Simulation summary

Crystal; Symmetry; Functional; Reflectance (λ = 450 nm) [%]; Reflectance (λ = 550 nm) [%]; Reflectance (λ = 633 nm) [%]; Reflectance (λ = 650 nm) [%]
Hf₆NiBi₂; P-62m; r²SCAN; 46; 48; 52; 54
Cs2InSbI6; R-3; r2SCAN+rVV10; 22; 30; 45; 44
Sr₂Pt₄InSn₃; P-4m2; r²SCAN; 51; 65; 59; 59
Y₄AlN₃; P6₃/mmc; r²SCAN; 27; 28; 33; 34
Ni8BP2; C2/m; r²SCAN; 50; 51; 54; 54
Zr₆NbZn; Fmmm; r²SCAN; 56; 60; 63; 64
ZrTa3B4; Pmm2; r²SCAN; 44; 47; 53; 54
Ca₂Rh₃AlSi₄; P-4m2; r²SCAN; 41; 50; 67; 68
HfZrGe; I4/mmm; r²SCAN; 48; 50; 52; 53
Hf3PtC; Cmcm; r²SCAN; 46; 52; 55; 56
Rh5IrZn6; Cmmm; r²SCAN; 49; 45; 45; 47
Y₁₂Cu₆Ga; Im-3; r²SCAN; 51; 54; 52; 54
Sr2Pt4In3Ga; P-4m2; r²SCAN; 51; 63; 66; 66
Mg₃Ag₄Zn₂; C2/m; r²SCAN; 63; 55; 53; 62
YMg₂Ag₂; I4/mmm; r²SCAN; 61; 63; 64; 64
Ti6GaSb2; P-62m; r²SCAN; 51; 44; 50; 52
SrAgGaAl2; Imm2; r²SCAN; 56; 52; 48; 48
Ti8FeAg3; P4/mmm; r²SCAN; 58; 60; 61; 61
Ti₅Re₄Rh; P4/mmm; r²SCAN; 50; 52; 53; 53
Y₃Pt₂Sn₃; Cmcm; r²SCAN; 45; 45; 48; 48
Ba₃Au₄; Cmcm; r²SCAN; 41; 50; 55; 54
Fe2VAl; P4/mmm; r²SCAN; 59; 59; 60; 60
Cu₅Al₃; Cmmm; r²SCAN; 61; 60; 55; 54
La₃O₂N; Fddd; r²SCAN; 4; 49; 81; 85